Crystal; System; Functional; Remark; Valence band maximum of the slab's upper half relative to vacuum [eV]; LUMO level of the upper half of the slab relative to vacuum [eV]
initially bare bixbyite Y2O3(111) after replacing 4.6 O per nm² with S; 1.94 nm² surface cell; HSE06//r2SCAN+rVV10; a rebuilt layer, which a real surface needn't reach; -7.09; -3.19
I-covered Si(111) at 7.8 I atoms/nm², starting from the clean (2×2) reconstruction with adatoms and rest atoms; 1.53 nm² surface cell; r2SCAN+rVV10; "a rebuilt layer, which a real surface needn't reach; this method missed its lab check on level shifts"; -5.22; -4.17
diamond(111), with one H on each top C atom, after adsorbing 2.3 O per nm²; 0.88 nm² surface cell; HSE06//r2SCAN+rVV10; r2SCAN+rVV10 missed its lab check on level shifts; -4.54; -0.67
β-Si3N4(10-10) (bare starting surface) after loss of 1.5 N/nm² and uptake of 3 Br per N lost; 1.32 nm² surface cell; r2SCAN+rVV10; a rebuilt layer, which a real surface needn't reach; -6.14; -3.01
initially bare α-Al2O3(1-102), after replacing 1.6 O per nm² by S; 1.22 nm² cell; HSE06//r2SCAN+rVV10; -; -6.67; -1.98
4H-SiC(0001):H (1 ML H on the top Si layer) after substitution of 12.2 H nm⁻² by I; 0.98 nm² surface cell; HSE06//r2SCAN+rVV10; "a rebuilt layer, which a real surface needn't reach; on the hexagonally stacked one of this polytype's two terraces; r2SCAN+rVV10 missed its lab check on level shifts"; -6.10; -4.83
Ge(111), each top Ge atom capped by one H, after adsorption of 2.4 HCl nm⁻²; 1.25 nm² surface cell; HSE06//r2SCAN+rVV10; "a rebuilt layer, which a real surface needn't reach; r2SCAN+rVV10 missed its lab check on level shifts"; -5.51; -4.23
initially bare tetragonal SrTiO3(001), SrO-ended, after replacing 0.8 O per nm² by S; 1.21 nm² surface cell; r2SCAN+rVV10; -; -4.53; -2.34